Simulation summary

When monoclinic Na4AlHfSi2O12P in Cc, monoclinic is calculated with r2SCAN meta-GGA, the ρ_calc is 3.78 g/cc, the ΔE vs. competing phases is 40 meV/atom and the cohesion energy is 5.75 eV/atom. When monoclinic W2Sc5C7 in C2/m, monoclinic is calculated with r2SCAN+rVV10, the ρ_calc is 6.87 g/cc, the ΔE vs. competing phases is 48 meV/atom, the cohesion energy is 7.11 eV/atom and the total DOS at the Fermi energy is 0.22 per eV per atom. When orthorhombic BiLi8Sb2 in Immm, orthorhombic is calculated with r2SCAN+rVV10, the ρ_calc is 4.01 g/cc, the ΔE vs. competing phases is 30 meV/atom, the cohesion energy is 2.57 eV/atom and the total DOS at the Fermi energy is 0.30 per eV per atom. We ran r2SCAN meta-GGA on orthorhombic Ti2MnO4 in Pnnm, orthorhombic and found that its ρ_calc is 4.56 g/cc, its ΔE vs. competing phases is 32 meV/atom and its cohesion energy is 6.25 eV/atom. Measurements on Ti2MnO4 (spinel, Fd-3m) find a density of 4.37 g/cm³ (pycnometry). When trigonal Ga2Co3Zr in P-3m1, trigonal is calculated with r2SCAN meta-GGA, the ρ_calc is 8.52 g/cc, the ΔE vs. competing phases is 36 meV/atom, the cohesion energy is 4.58 eV/atom and the total DOS at the Fermi energy is 0.28 per eV per atom. When orthorhombic PtLa3Si3 in Imm2, orthorhombic is calculated with r2SCAN+rVV10, the ρ_calc is 6.81 g/cc, the ΔE vs. competing phases is 36 meV/atom, the cohesion energy is 5.72 eV/atom and the total DOS at the Fermi energy is 0.58 per eV per atom. We ran r2SCAN meta-GGA on cubic Ti8N8H in F-43m, cubic (spin-restricted) and found that its ρ_calc is 5.33 g/cc, its cohesion energy is 6.27 eV/atom and its total DOS at the Fermi energy is 0.415 per eV per atom. When hexagonal InY3 in P63/mmc, hexagonal is calculated with DFT (PBEsol), the ρ_calc is 5.76 g/cc, the ΔE vs. competing phases is 17 meV/atom and the total DOS at the Fermi energy is 1.59 per eV per atom.